{"compound": "Ge5S2Se2Te", "space_group": "Cm", "system": "(010) slab, 3.9 Å slab", "method": "hybrid DFT (HSE06)", "conduction band minimum below the vacuum level [eV]": 3.77}
{"compound": "cation-ordered rock-salt Li3NbO4", "method": "r²SCANh", "calculated widest band gap in the vicinity of the Fermi level [eV]": 5.385, "calculated gap between the highest occupied and lowest unoccupied levels [eV]": 5.385}
{"compound": "La2ZnCrO6", "space_group": "R-3", "system": "(11-20) slab, 8.3 Å slab", "method": "hybrid DFT (HSE06)", "conduction band minimum below the vacuum level [eV]": 4.17}
{"compound": "MnAl5", "space_group": "P2_1/m", "system": "Al-site Pb (site 4 of 4), 1 out of 30", "method": "hybrid DFT (HSE06)", "DOS near EF (about ±0.4 eV) [states/eV per atom]": 0.323}
{"compound": "La2Zn2AsSbO2", "space_group": "P4mm", "system": "Zn-site Ga, 6.25% Ga substitution", "method": "DFT (r2SCAN)", "lattice parameter along the a axis [Å]": 4.175, "unit-cell parameter c [Å]": 9.318, "⟨d⟩ from the doped site to its 8 NNs [Å]": 2.833, "ΔV_atom/V_atom [%]": 0.297}
{"compound": "TiTa2Nb6", "space_group": "C2/m", "system": "neutral Ti monovacancy, 36 atoms per supercell", "method": "HISS", "DOS near EF (about ±0.4 eV) [states/eV per atom]": 1.065}
{"compound": "VNi3", "system": "(10-10)-oriented slab, ~8 Å thick", "method": "HSEsol", "electron work function [eV]": 4.92}
{"compound": "SrSeO4", "space_group": "Cmcm", "system": "(100) surface, 11.2 Å film", "method": "HSEsol", "remark": "doubtful: it includes the strain energy of another functional's geometry", "surface energy [J/m2]": 0.28}
{"compound": "La3Ti2N6", "space_group": "I4/mmm", "system": "(101) slab, 11.6 Å slab", "method": "SevenNet-0 (machine-learned potential)", "surface energy [J/m2]": 0.87}
{"compound": "InGa4Sb5", "space_group": "Imm2", "method": "MGGAC", "strong-absorption onset (α = 10 μm⁻¹) [eV]": 2.210, "reflectance at 589 nm [%]": 37.81, "real refractive index (193 nm)": 0.956, "extinction coefficient at 193 nm": 2.392}
{"compound": "Y2Cu4AlGe3", "space_group": "C222", "system": "Zn substituting for Ge (5-fold site), 1 in 9", "method": "hybrid DFT (HSE06)", "substitution energy E_sub [eV]": 1.07}
{"compound": "Nb2PdAl3", "space_group": "P6_3/mmc", "system": "(10-10) slab, 9.0 Å slab", "method": "mTASK", "electron work function [eV]": 3.64}
{"compound": "Mg3Pb4Se7", "space_group": "C2/m", "system": "(110) slab, 8.0 Å slab", "method": "HSE12", "conduction band minimum below the vacuum level [eV]": 2.85}
{"compound": "BaSi2", "space_group": "P6/mmm", "system": "Si-site W, 1 out of 24", "method": "WC", "remark": "doubtful: it includes the strain energy of another functional's geometry", "substitution energy E_sub [eV]": 2.03}
{"compound": "In2Ga3As4Sb", "space_group": "F222", "method": "hybrid DFT (HSE06)", "calculated widest band gap in the vicinity of the Fermi level [eV]": 0.406, "calculated gap between the highest occupied and lowest unoccupied levels [eV]": 0.406}
{"compound": "CrMn2Ni", "space_group": "Fm-3m", "method": "DFT (r2SCAN)", "remark": "doubtful; without LO-TO splitting", "top zone-centre optical mode [cm-1]": 274}
{"compound": "NbTe2", "space_group": "P-6m2", "system": "2D sheet, 1 layer thick", "method": "DFT (r2SCAN)", "remark": "doubtful: it includes the strain energy of another functional's geometry", "formation energy from the elements [eV per atom]": -0.50}
{"compound": "BaAl2S4", "space_group": "I422", "system": "(100) slab, 15.3 Å slab", "method": "DFT (LDA)", "conduction band minimum below the vacuum level [eV]": 3.15}
{"compound": "FeIr4ZnGa2", "space_group": "P4/mmm", "system": "neutral N at an interstitial site, relative to the pure elements, supercell of 32 atoms", "method": "DFT (PBEsol)", "energy of formation [eV]": 2.98}
{"compound": "GeSeTe", "space_group": "C2/m", "system": "2D sheet, 2-layer slab", "method": "vdW-DF3-opt2", "DOS near EF (about ±0.2 eV) [states/eV per atom]": 0.450}
{"compound": "ScCu9In2", "space_group": "C2/m", "system": "neutral Cu monovacancy (site 3 of 3), relative to the pure elements, supercell of 36 atoms", "method": "hybrid DFT (HSE06)", "remark": "doubtful: it includes the strain energy of another functional's geometry", "energy of formation [eV]": 0.81}
{"compound": "Nb2WS6", "space_group": "C2/m", "method": "PBEsol+DMFT", "maximum PM-phase persistent d-shell moment [Bohr magnetons]": 0.087, "largest instantaneous d-shell moment m_inst [Bohr magnetons]": 1.664, "m*/m_band": 1.039}
{"compound": "SrO2", "space_group": "Cmcm", "system": "Sr-site In, 1 out of 12", "method": "DFT (r2SCAN)", "M_tot per cell [Bohr magnetons]": 1, "maximum spin magnetic moment on a single atom [Bohr magnetons]": 0.300}
{"compound": "YScIr", "space_group": "Pnma", "method": "DFT (r2SCAN)", "lattice parameter along the a axis [Å]": 7.114, "b [Å]": 4.183, "unit-cell parameter c [Å]": 8.860, "D_calc [g/cm3]": 8.215, "mean nearest-neighbor separation [Å]": 2.751, "shortest interatomic distance d_min [Å]": 2.662}
{"compound": "Cs3TeO3F3", "space_group": "R3", "system": "O-site Cl, 1 out of 9", "method": "hybrid DFT (HSE06)", "calculated widest band gap in the vicinity of the Fermi level [eV]": 2.086, "calculated gap between the highest occupied and lowest unoccupied levels [eV]": 1.696, "M_tot per cell [Bohr magnetons]": 1, "maximum spin magnetic moment on a single atom [Bohr magnetons]": 0.161}
{"compound": "Sc3Ru2Co", "space_group": "Cmmm", "method": "DFT (r2SCAN)", "lattice parameter along the a axis [Å]": 4.473, "b [Å]": 13.41, "unit-cell parameter c [Å]": 3.170, "D_calc [g/cm3]": 6.913, "mean nearest-neighbor separation [Å]": 2.725, "shortest interatomic distance d_min [Å]": 2.721}
{"compound": "La3Al2Ge4", "space_group": "C2/m", "method": "PET-OMAD-S (machine-learned potential)", "K0 [GPa]": 70}
{"compound": "alpha-OsP4", "space_group": "P21/c", "system": "Ru substituting for Os, 1 in 6", "method": "DFT (r2SCAN)", "substitution energy E_sub [eV]": -0.32}
{"compound": "TaMo2ReSe8", "space_group": "Pmm2", "system": "neutral Se vacancy (next to 2 Mo and 1 Re), 24-atom cell", "method": "r²SCAN+rVV10", "average nearest-neighbor outward relaxation at the defect site [Å]": 0.033, "maximum host-atom displacement [Å]": 0.094}
{"compound": "Ga6N3P2As", "space_group": "Pm", "system": "neutral Ga monovacancy (site 4 of 6), relative to the pure elements, supercell of 24 atoms", "method": "r²SCAN+D3(BJ)", "energy of formation [eV]": 3.36}
{"compound": "InGa3AsSb3", "space_group": "R3m", "system": "(11-20) slab, 4.3 Å slab", "method": "DFT (PBEsol)", "conduction band minimum below the vacuum level [eV]": 3.85}
{"compound": "Hf5S8Se2", "system": "neutral Se monovacancy in a sheet, relative to the pure elements, supercell of 30 atoms", "method": "DFT (r2SCAN)", "energy of formation [eV]": 3.90}